Calculated properties

Br substituting for Se in CdZn4S4Se in I-4m2 (1 in 5) was studied in HSE, where its theoretical widest gap in the density of states around E_F equals 2.643 eV and its theoretical energy separation between the highest filled and lowest empty states equals 0.000 eV.

The neutral V(Ga) defect (site 2 of 5) in orthorhombic Ga5AlP5Sb in Pmm2, No. 25 (24-atom cell) was studied in GGA-PBEsol (remark: doubtful), where its theoretical widest gap in the density of states around E_F equals 0.661 eV.

The neutral V(S) defect (next to 3 Cd and 1 Mg) in rhombohedral Mg2Cd2S3Te in R3m, No. 160 (32-atom cell) was studied in HSE, where its theoretical widest gap in the density of states around E_F equals 1.265 eV and its theoretical energy separation between the highest filled and lowest empty states equals 1.265 eV.

Within HSE12, the neutral Br(Ag) defect (4-fold site) in tetragonal CsAgBr2Cl in I4/mmm, No. 139 (30-atom cell) is found to have a theoretical widest gap in the density of states around E_F of 2.401 eV, a theoretical energy separation between the highest filled and lowest empty states of 0.000 eV and a maximum site-projected spin moment of 0.197 Bohr magnetons.